Simulation summary

V3Ag (space group Cmmm) by SevenNet-l3i5 (machine-learned potential) -> frequency of the lowest Γ-point optical mode (negative values denote imaginary frequencies) 47.36 cm-1
Ag2Te2Se (space group C2/m) by DFT-r2SCAN -> frequency of the lowest Γ-point optical mode (negative values denote imaginary frequencies) 42.50 cm-1
In4P3Sb (space group R3m, rhombohedral) by PET-OMat-S (machine-learned potential) -> frequency of the lowest Γ-point optical mode (negative values denote imaginary frequencies) 23.63 cm-1
AgLaO (space group P4/nmm, tetragonal) by DFT-HSE06 -> frequency of the lowest Γ-point optical mode (negative values denote imaginary frequencies) 43.93 cm-1
B19 PtTi (space group Pmma, orthorhombic), ε_biax = -1% in the (001) plane by MACE-MPA-0 (machine-learned potential) -> frequency of the lowest Γ-point optical mode (negative values denote imaginary frequencies) 65.35 cm-1
L10 PtCo, ε = +2% along [001], all other strain components zero by MEAM (force field) -> frequency of the lowest Γ-point optical mode (negative values denote imaginary frequencies) 167.5 cm-1
ZnCuAs (space group P63mc, hexagonal), ε_biax = +2.4% in the (11-20) plane by DFT-r2SCAN -> frequency of the lowest Γ-point optical mode (negative values denote imaginary frequencies) 38.38 cm-1
IrCoRu2Mo2Si6 (space group Fmm2, orthorhombic) by DFT-r2SCAN -> frequency of the lowest Γ-point optical mode (negative values denote imaginary frequencies) 119.8 cm-1